First-principles data

When the reaction [C2H5S]* + Hf(NMe2)4 → NMe2* + [C2H5S]Hf(NMe2)3 (Hf(NMe2)4 = tetrakis(dimethylamido)hafnium) at a full inhibitor layer of diethyl disulfide (bound by Et2S2 → 2 C2H5S*; 2.5 per nm²), less one molecule per cell, on Ru(0001) (clean surface) (simulation cell cross-section 1.57 nm²) is calculated with r2SCAN+rVV10 (remark: an unconfirmed saddle), the TS bond length of the reacting Hf–S pair is 2.63 Å, the TS bond length of the reacting Hf–N pair is 2.89 Å and the TS bond length of the reacting N–Ru pair is 2.17 Å.